[r2SCAN+rVV10] amorphous Ge5Te52Se43 (remark: a learned potential made the glass): ρ = 5.141 g/cc, Young's modulus (Y) = 15.1 GPa, mean coordination number = 2.23, bond length (mean) = 2.610 Å, E_form = 0.0649 eV per atom
[r2SCAN+rVV10] amorphous Zn41Ge30W18In11 oxide (remark: a learned potential made the glass): ρ = 5.599 g/cc, Young's modulus (Y) = 69.6 GPa, ⟨CN_cation⟩ = 4.69, bond length (mean) = 1.925 Å, E_form = -1.84 eV per atom
[r2SCAN+rVV10] amorphous 53.8Ga2O3-46.2GeO2 (mol%) (remark: a learned potential made the glass): ρ = 4.936 g/cc, Young's modulus (Y) = 101 GPa, ⟨CN_cation⟩ = 4.63, bond length (mean) = 1.872 Å, E_form = -1.89 eV per atom
[r2SCAN+rVV10] amorphous Ge50As13Sn6S31 (remark: a learned potential made the glass): ρ = 4.450 g/cc, Young's modulus (Y) = 47.5 GPa, mean coordination number = 3.28, bond length (mean) = 2.457 Å, E_form = -0.0665 eV per atom
[r2SCAN+rVV10] amorphous Ge5S46Te44Se5 (remark: a learned potential made the glass): ρ = 4.226 g/cc, Young's modulus (Y) = 16.1 GPa, mean coordination number = 2.22, bond length (mean) = 2.464 Å, E_form = 0.0709 eV per atom
[r2SCAN+rVV10] amorphous Al0.55B0.26Si0.19O1.478N0.078 (remark: a learned potential made the glass): ρ = 2.687 g/cc, Young's modulus (Y) = 97.4 GPa, ⟨CN_cation⟩ = 4.03, bond length (mean) = 1.692 Å, E_form = -2.85 eV per atom
[r2SCAN] amorphous Ta52W48 (remark: a learned potential made the glass): ρ = 17.22 g/cc, mean coordination number = 12.8, bond length (mean) = 2.947 Å, E_form = 0.249 eV per atom
[r2SCAN+rVV10] amorphous 50Ta2O5-35Bi2O3-15Nb2O5 (mol%) (remark: a learned potential made the glass): ρ = 7.536 g/cc, Young's modulus (Y) = 70.0 GPa, ⟨CN_cation⟩ = 5.76, bond length (mean) = 2.102 Å, E_form = -2.55 eV per atom
[r2SCAN+rVV10] amorphous 77.7SiO2-16BaO-6.4K2O (mol%) (remark: a learned potential made the glass): ρ = 2.911 g/cc, Young's modulus (Y) = 54.7 GPa, ⟨CN_cation⟩ = 4.88, bond length (mean) = 2.117 Å, E_form = -3.00 eV per atom
[r2SCAN+rVV10] amorphous B–Si–O–N (30.2 at.% B, 12.9 at.% Si, 28.4 at.% O and 28.4 at.% N) (remark: a learned potential made the glass): ρ = 2.196 g/cc, Young's modulus (Y) = 91.2 GPa, ⟨CN_cation⟩ = 3.26, bond length (mean) = 1.518 Å, E_form = -1.73 eV per atom
[r2SCAN+rVV10] amorphous P5S85Se10 (remark: a learned potential made the glass): ρ = 2.235 g/cc, Young's modulus (Y) = 10.1 GPa, mean coordination number = 2.04, bond length (mean) = 2.097 Å, E_form = 0.0535 eV per atom
[r2SCAN+rVV10] amorphous 54SiO2-46GeO2 (mol%) (remark: a learned potential made the glass): ρ = 2.829 g/cc, Young's modulus (Y) = 55.3 GPa, ⟨CN_cation⟩ = 4.02, bond length (mean) = 1.678 Å, E_form = -2.40 eV per atom
[r2SCAN+rVV10] amorphous 52.9ZrO2-41.3TiO2-5.8La2O3 (mol%) (remark: a learned potential made the glass): ρ = 4.995 g/cc, Young's modulus (Y) = 125 GPa, ⟨CN_cation⟩ = 6.31, bond length (mean) = 2.120 Å, E_form = -3.55 eV per atom
[r2SCAN] amorphous Co40Fe34B20Ta6 (remark: a learned potential made the glass): ρ = 8.785 g/cc, mean coordination number = 12.3, bond length (mean) = 2.466 Å, E_form = -0.00941 eV per atom
[a learned potential] amorphous As60S40: ρ = 3.488 g/cc, atomic density (N) = 36.36 atoms/nm³, mean coordination number = 2.604
[r2SCAN] amorphous Fe60Co24B16 (remark: a learned potential made the glass): ρ = 7.685 g/cc, mean coordination number = 12.3, bond length (mean) = 2.480 Å, E_form = 0.0264 eV per atom
[r2SCAN] amorphous Ca65Mg30Pd5 (remark: a learned potential made the glass): ρ = 1.832 g/cc, mean coordination number = 12.2, bond length (mean) = 3.664 Å, E_form = -0.0578 eV per atom
[r2SCAN+rVV10] amorphous Ga25Ge15Se60 (remark: a learned potential made the glass): ρ = 4.626 g/cc, Young's modulus (Y) = 30.8 GPa, mean coordination number = 3.02, bond length (mean) = 2.439 Å, E_form = -0.450 eV per atom
[r2SCAN+rVV10] amorphous Ge20Sb7S50Te23 (remark: a learned potential made the glass): ρ = 3.761 g/cc, Young's modulus (Y) = 15.8 GPa, mean coordination number = 2.49, bond length (mean) = 2.388 Å, E_form = -0.174 eV per atom
[r2SCAN+rVV10] amorphous 51.7SiO2-33.3BaO-9.8Al2O3-5.2B2O3 (mol%) (remark: a learned potential made the glass): ρ = 3.553 g/cc, Young's modulus (Y) = 58.2 GPa, ⟨CN_cation⟩ = 4.99, bond length (mean) = 2.158 Å, E_form = -3.13 eV per atom
[r2SCAN] amorphous Co39Fe35B14Nb12 (remark: a learned potential made the glass): ρ = 8.067 g/cc, mean coordination number = 12.2, bond length (mean) = 2.531 Å, E_form = 0.0304 eV per atom
[r2SCAN+rVV10] amorphous Ge37Te63 (remark: a learned potential made the glass): ρ = 5.430 g/cc, Young's modulus (Y) = 23.4 GPa, mean coordination number = 2.81, bond length (mean) = 2.702 Å, E_form = 0.0585 eV per atom
[r2SCAN+rVV10] amorphous Sb15Ge14Se36S35 (remark: a learned potential made the glass): ρ = 3.869 g/cc, Young's modulus (Y) = 15.6 GPa, mean coordination number = 2.49, bond length (mean) = 2.395 Å, E_form = -0.151 eV per atom
[r2SCAN+rVV10] amorphous Ge30Te37S33 (remark: a learned potential made the glass): ρ = 4.247 g/cc, Young's modulus (Y) = 20.6 GPa, mean coordination number = 2.62, bond length (mean) = 2.454 Å, E_form = -0.109 eV per atom